Simulation summary

formula  space group  system  theory  result  experimental value
RbK2I3  P-3m1  -  DFT (r2SCAN)  volume per atom 47 Å³/atom  -
Cl₄F₄KRb₃  Amm2  +5.4% [001]/[100] shear strain  HSE06+BSE  lowest direct exciton binding energy 3.255 eV; lowest bright exciton energy 3.871 eV  -
GeNb₄Sn₃Zr₄  Amm2  -  DFT (r2SCAN)  volume per atom 21 Å³/atom  -
CaIr₂Zr  P4/mmm  -  SevenNet-l3i5 (machine-learned potential)  volume per atom 20 Å³/atom  -
barium carbonate  R3m  -  HSE06+BSE  lowest direct exciton binding energy 2.115 eV; refractive index at 589 nm including excitonic effects 1.784  BaCO3 (Pnma): refractive index 1.6 (pigment)
AlAsIn₂P₂  P3m1  (0001) biaxial strain, ε = -3%  DFT-PBEsol  E_strain 21.05 meV per atom; mean in-plane stress σ∥ (positive = tensile) -4.718 GPa  -
In₂Pd₃Zn  P4/mmm  -  DFT-PBEsol  elastic stiffness coefficient c33 173.7 GPa; elastic stiffness coefficient c44 65.25 GPa; direction-averaged ωp 6.931 eV; intraband plasma energy for polarisation parallel to the basal plane 7.157 eV; c-axis unscreened plasma energy 6.454 eV; direction-averaged ρλ 9.757 10⁻¹⁶ Ω m²  -
chalcostibite copper antimony disulphide  -  -  HSE06+D3(BJ)  computed direct gap Eg,dir 1.853 eV  smallest direct gap 1.6 eV (300 K, optical absorption)